Computed values

r2SCAN+rVV10 predicts that the reaction Co* + 2 Cl* + N2H4(g) → Co vacancy + CoCl2(N2H4)(g) at a top Co atom (originally bonded to 5 Cl) on CoCl2(10-14) (1.49 nm² cell) (remark: not checked against measurements) has an overall reaction energy per atom removed of 1.52 eV.
ωB97M-V//r2SCAN+rVV10 gives the reaction Si* + 4 CH3OH(g) → Si vacancy holding 4 H + Si(OCH3)4(g) at a top Si atom (originally bonded to 4 O) on a-SiO₂ carrying 1.4 free OH nm⁻² (1.45 nm² supercell) (remark: r2SCAN+rVV10 missed its lab check on which materials etch; a state may be metastable; another Si also takes a fifth neighbour, which the equation doesn't show; one patch of a glass that a learned potential made; the site is in a strained three-membered ring; the surface is metastable, as it has a lower form) an overall reaction energy per atom removed of -2.48 eV.
RPBE//r2SCAN+rVV10 gives the reaction Ga* + 3 F* + 2 SiH4(g) → Ga vacancy + GaH2F(g) + 2 SiH3F(g) at a top Ga atom (originally bonded to 5 F) on fivefold site of GaF₃(01-12) (2.01 nm² supercell) (remark: r2SCAN+rVV10 missed its lab check on which materials etch) an overall reaction energy per atom removed of 1.17 eV.
rev-vdW-DF2//r2SCAN+rVV10 predicts that the etch reaction CuO(s) + 2 Hacnac(g) → Cu(acnac)2(g) + H2O(g) (acnac = 4-iminopent-2-en-2-olate) of CuO bulk (space group P21/c) (remark: only r2SCAN+rVV10 has a lab check's verdict; r2SCAN+rVV10 distorts this crystal's cell) has an overall reaction energy per atom removed of 0.07 eV.